Calculated properties

When an S atom (in CH3O3S; bonded to 3 O and C) of the adsorbed product of the step OH* + MeSO3H → O3SMe* + H2O on a-SiO₂ with OH coverage of 4.1 nm⁻² (surface concentration Γ = 0.69 nm⁻²) is calculated with PBEsol ΔSCF on r2SCAN+rVV10 geometries (remark: its lab check passed, but had no case like this; one small patch, and a learned potential made the glass; the surface is metastable, as it has a lower form; the product may have lower forms), the S 2p3/2 binding energy (referenced to the vacuum level of the adsorbate-free surface, calibrated to one measured line) is 174.51 eV.